Simulation summary

1. MnIn2SbO8 (Cmmm, no. 65): r2SCAN+U ρ × λ (worst axis) 328 ×10⁻¹⁶ Ω m², degree of transport spin polarisation 97 %
2. Pt3Bi4Te2 (P31m, no. 157): r2SCAN+rVV10 ρ × λ (worst axis) 21.3 ×10⁻¹⁶ Ω m²
3. TiIrPtZn (I-4m2): r2SCAN ρ × λ (worst axis) 38.7 ×10⁻¹⁶ Ω m²
4. Gd2CI (P63/mmc, no. 194): r2SCAN ρ × λ (worst axis) 124 ×10⁻¹⁶ Ω m², degree of transport spin polarisation 39 %